Within HISS, Si on Hf's site near the interface of monoclinic HfO2(001) on amorphous SiO2 (3.9 Å into the monoclinic HfO2 from interface 1, at a site bonded to 7 O) (remark: one site in one model; a metastable level in HSE06; the same calculation in HSE06 missed its lab check) is found to have an Et − EV (0/-1, m-HfO₂) of 5.65 eV and an Et − EV (-1/-2, m-HfO₂) of 5.71 eV.
Within ωB97M-V//ωB97X-D3(BJ), the vapor-phase protolysis Ir(hfac)(CO)₂ + N₂H₄ -> Ir(NH₂NH)(CO)₂ + Hhfac (Hhfac: hexafluoroacetylacetone (enol), hfac: hexafluoroacetylacetonate) (remark: this method missed its lab check on activation energies) is found to have an enthalpy of the singlet transition state for step 2 of 2 relative to the separated reactants at 298 K of 25.4 kJ mol⁻¹.
Ni(CH2CHCH2)2 adsorbed on Al/Ni-terminated NiAl(110) precovered with 12.8 Al per nm² (0.94 nm² cell) was studied in r2SCAN+rVV10//rev-vdW-DF2 (remark: the same calculation in rev-vdW-DF2 missed its lab check on clean surfaces; the surface itself rearranges), where its chemisorption or physisorption energy (negative if bound) equals -2.05 eV.
Within DD-PBE0 on HSE06 geometries, interstitial Cu in diamond cubic Si in Fd-3m (charge 0, spin 1/2, about Td symmetry, nucleus: Cu with 10 Si at 2.42 to 2.76 Å, part of the defect and with the most spin) (remark: probably depends on the cell's size) is found to have a spin-up minus spin-down electron count in the atom's Voronoi cell of 0.102 electrons.
Within DFT-r2SCAN, Ag diffusion in bulk hcp Ru (remark: this method missed its lab check) is found to have a Q = E_f + Em (E_f = 0 if no defect must form) of 4.79 eV.
Within r2SCAN on HSE06 geometries, Y on Al's site next to interstitial H in α-Al2O3 in R-3c (charge 0, spin 1/2, about C1 symmetry, nucleus: O with 3 Al at 1.83 to 1.96 Å, 1 H at 2.00 Å and 1 Y at 2.07 Å, 2.0 Å from the atom with the most spin) (remark: this charge is never the stable one; in a test radical the isotropic part was over 25% off the all-electron value) is found to have a ¹⁷O Fermi contact term of -49.9 MHz and an axial component of the ¹⁷O hyperfine tensor, (A∥ − A_iso)/2 of -8.54 MHz.
Within ωB97X-D3(BJ), gaseous RuH3(SiH3)(PF3)3 is found to have a dipole moment μ of 0.37 D.
one N atom replacing one O atom in amorphous Ga-Zn oxide (Ga:Zn atomic ratio 5:1) (mean over 6 sites with 3 Ga + 1 Zn around the defect's anion, Fermi level at the conduction band minimum, against ½N2 and ½O2) was studied in DFT-HSE06 (remark: a learned potential made the glass; not checked against measurements, and a related check on crystals missed), where its formation energy of the defect in the -1 charge state equals 3.13 eV.